Computed values

| formula | space group | system | theory | result | expt. |
|---|---|---|---|---|---|
| Sn2AsS | R-3m | -2.4% uniaxial strain along [11-20] | PET-OMat-S (machine-learned potential) | ΔE vs. the undeformed cell 2.807 meV atom⁻¹; uniaxial stress (tension positive) -1.504 GPa | - |
| Ti2CoAl3 | P4/mmm | - | MACE-MPA-0 (machine-learned potential) | incompressibility 148 GPa | - |
| lithium oxide | P4_2/mnm | +1% biaxial strain in the (001) plane | PET-OMAD-S (machine-learned potential) | average lattice thermal conductivity at 300 K 17.00 W/(m K); κph(300 K) perpendicular to the c axis 13.14 W/(m K); lattice contribution to the c-axis thermal conductivity at 300 K 24.72 W/(m K); κl,avg (300 K, no isotope scattering) 17.46 W/(m K) | - |
| Al2SrGe2O8 | P-3 | - | r2SCAN | lowest q = 0 optical phonon frequency ν_opt (minus sign if imaginary) 87.31 cm⁻¹ | - |
| InAuPtBa | R3m | - | r²SCAN+SOC | density of electronic states g(E) within roughly 0.2 eV on either side of the Fermi level 0.463 states/eV per atom; average Fermi velocity 6.309 10⁵ m/s | - |
| R-Nb2O5 | C2/m | -2% uniaxial strain along [001] | PBEsol | theoretical Eg (direct) 2.710 eV | unstrained Nb2O5 (orthorhombic, Pbam): band gap 3.5 eV |
| Al2GaPAs2 | P3m1 | -1.2% biaxial strain in the (0001) plane | PBEsol+D3 | ΔE vs. the undeformed cell 3.494 meV atom⁻¹; average in-plane stress (σxx + σyy)/2 (tensile > 0) -2.154 GPa | - |
| Mg2SSe | P-4m2 | on the lattice of Pt2SSe | MN12-SX | theoretical Eg (direct) 0.660 eV | - |
| Mg2Zn3O5 | R3m | - | MACE-MPA-0 (machine-learned potential) | formation energy -2.04 eV per atom | - |
| berndtite (tin disulfide) | P-3m1 | -0.8% biaxial strain in the (10-10) plane | HSE06+D3 | theoretical electronic band gap 2.42 eV | unstrained SnS2 (P-3m1): band gap 2.31 eV |
| ScSrBa2 | P4mm | - | HISS | density of electronic states g(E) within roughly 0.2 eV on either side of the Fermi level 1.127 states/eV per atom; average Fermi velocity 2.007 10⁵ m/s | - |
| AlNaAsH | P6_3mc | on the lattice of NaAlPH | CAM-B3LYP | theoretical Eg (direct) 6.592 eV | - |